Simulation summary

Q: What does PBEsol give for a neutral Sn-on-Pb antisite (site 1 of 2) in Pb2SnTiO6 [R3m] (30-atom cell, from the pure elements)?
A: The defect formation enthalpy ΔHf is 0.27 eV.

Q: What does PET-OMAD-S+D3(BJ) (machine-learned potential) give for the AgAlSSe(010) surface [#9] (8.2-Å-thick slab)?
A: The specific surface energy is 0.70 J m⁻².

Task: estimate the vdW-DF-cx result for Ti2HfCN2 [#156] (remark: doubtful: it includes the strain energy of another functional's geometry).
Answer: E_f -1.65 eV atom⁻¹

Task: estimate the r2SCAN result for TiZrCN [#160].
Answer: density of states N(E) averaged over approximately EF ± 0.4 eV 0.286 states/eV per atom

Task: estimate the MACE-MPA-0+D3(BJ) (machine-learned potential) result for a neutral Al vacancy in Sc2GaAlO6 [R3] (40-atom cell, from the pure elements).
Answer: defect formation enthalpy ΔHf 11.90 eV

Q: What does r2SCAN+D3(BJ) give for the Ge_P defect (site 2 of 4) in B2Al3P4As [#160] (1 of 16 replaced) (remark: doubtful)?
A: The ΔE_sub is 0.94 eV.

Task: estimate the rev-vdW-DF2 result for I substituting for Te (site 3 of 3) in BiTe [P-3m1] (1 in 18).
Answer: calculated E_LUMO − E_HOMO 0.000 eV

Q: What does LAK give for MoPt2Si3 [Pmc21]?
A: The density of states N(E) averaged over approximately EF ± 0.4 eV is 0.196 states/eV per atom.

Q: What does r2SCAN give for a thin (110)-oriented layer of YAuPb (thickness ≈ 10 Å) (remark: doubtful)?
A: The electron work function is 3.71 eV.

Q: What does PBEsol give for the Al_Si defect (site 4 of 4) in ordered Ge0.5Sn0.5Si2N4 [#1] (1 of 8 replaced)?
A: The lattice parameter a is 5.790 Å, the unit-cell edge length b is 5.842 Å, the lattice parameter c is 5.839 Å, the ⟨dNN⟩ (dopant site, 4-fold coordination) is 1.926 Å and the ΔV_atom/V_atom is 1.303 %.

Q: What does RPBE give for TaNbTe8 [P422]?
A: The E_f is -0.27 eV atom⁻¹.

Task: estimate the r2SCAN result for the elemental silicon(001) surface [#12] (film thickness: 4.7 Å, termination: H) (remark: doubtful: it includes the strain energy of another functional's geometry).
Answer: surface formation energy with respect to the bulk and H2 molecules -0.001 J m⁻²